a free-standing (-111) film of 5 cation layers cut from monoclinic (P21/c) ZrO2, with 5 H2O taken up on each face per 44 Å² cell; PBEsol on r²SCAN+rVV10 geometries (remark: not checked against measurements; some molecules are loosely bound and turn easily; sensitive to the arrangement of H); absolute difference in E_vac between the top and bottom surfaces: 0.00 eV
m-HfO2 (-111) slab in vacuum (P21/c, 2 cation layers), H2O adsorbed on both faces, 4 per 44 Å² on each; PBEsol on r²SCAN+rVV10 geometries (remark: not checked against measurements; some molecules are loosely bound and turn easily; sensitive to the arrangement of H); absolute difference in E_vac between the top and bottom surfaces: 0.00 eV
freestanding 6-cation-layer (-201) slab cleaved from bulk C2/m β-Ga2O3, hkl for a 12.2 × 3.0 × 5.8 Å cell, 2×1 in-plane cell, +2 HCl per face per 45 Å²; LDA on r²SCAN+rVV10 geometries (remark: not checked against measurements; sensitive to the arrangement of H); absolute difference in E_vac between the top and bottom surfaces: 0.00 eV
unsupported (101) nanosheet comprising 5 cationic layers of t-Hf0.5Zr0.5O2 (P42/nmc), orientation referred to a 3.6 Å × 3.6 Å × 5.2 Å cell, cation planes alternately Hf and Zr, 2 surface O replaced 1:1 with NH per 45 Å² on each face; r²SCAN+rVV10 (remark: not checked against measurements; sensitive to the arrangement of H); absolute difference in E_vac between the top and bottom surfaces: 0.04 eV; Δ(E_vac − E_VBM) relative to the bare film (bulk VBM, mean of the two faces): -0.95 eV